DFT results

La₂IrNi (R3m, #160) | HSEsol | density of states within about 0.2 eV of the Fermi level: 0.734 states/eV per atom
ZnPtSn (F4̄3m, #216) | DFT-PBEsol | density of states within about 0.2 eV of the Fermi level: 0.378 states/eV per atom | mean Fermi velocity: 10.93 10⁵ m/s | shear modulus (Hill average): 23.65 GPa | Young's modulus (Hill average): 66.64 GPa | elastic constant C11: 145.5 GPa | elastic constant C12: 109.9 GPa
SrZnGa (P6₃/mmc, #194) | HSEsol (remark: doubtful: it relaxed to a cell whose proportions differ from the given one's by over 8%) | density of states within about 0.2 eV of the Fermi level: 0.512 states/eV per atom
In₂AlGaN₂Sb₂ (Pm, #6) | DFT-r2SCAN | density of states within about 0.2 eV of the Fermi level: 0.166 states/eV per atom
InGaTe₂ (P4/mmm, #123), 1.5 GPa | DFT (LDA) (remark: doubtful) | density of states within about 0.2 eV of the Fermi level: 0.457 states/eV per atom | mean Fermi velocity: 7.952 10⁵ m/s
H2Cl3 (Fdd2) | rVV10 | density of states within about 0.2 eV of the Fermi level: 0.529 states/eV per atom
MgYPdCu (F4̄3m, #216) | WC | density of states within about 0.2 eV of the Fermi level: 0.634 states/eV per atom | mean Fermi velocity: 5.842 10⁵ m/s
InTe (indium monotelluride) (Fm3̄m, #225), ε = -3% along [111], all other strain components zero | MS2 | density of states within about 0.2 eV of the Fermi level: 0.434 states/eV per atom | mean Fermi velocity: 10.54 10⁵ m/s | energy relative to the unstrained cell: 5.770 meV/atom | uniaxial stress, positive in tension: -1.964 GPa